We ran DFT-r2SCAN on a dilute P dopant in TiGe (titanium germanide) [No. 62] and found that its heat of solution of P is -0.72 eV, its heat of solution of P at saturation is 0.59 eV and its change of volume by one atom of P is -3.8 Å³.